Simulation summary

At the PBEsol level, CSi₇ (Amm2) (under biaxial strain of -1.2% in the (100) plane) shows a cell volume per atom of 17 Å3/atom.
According to PET-OMAD-S (machine-learned potential), ZrMoC₂ (P4/mmm) (uniaxial strain ε = +0.75% along [001]) has a cell volume per atom of 11 Å3/atom.
At the PBEsol level, ScBiFe₂O₆ (R3) shows a cell volume per atom of 11 Å3/atom.
At the PBEsol level, FeCo₂Ni₄ (R-3m) shows a cell volume per atom of 10 Å3/atom.